Formula  Symmetry  Theory  Remark  Result  experiment
wolframite-type MgWO4  P2/c  LAK  without LO-TO splitting  highest optical phonon frequency at Γ 926 cm^-1  highest zone-centre phonon = 916.8 cm⁻¹ (wolframite, 298 K, highest Raman-active mode, Ag; infrared modes not listed, Raman spectroscopy)
chalcopyrite copper iron sulfide  -  vdW-DF3-opt2  -  formation enthalpy -0.41 eV per atom  formation enthalpy = -181 kJ/mol (tetragonal)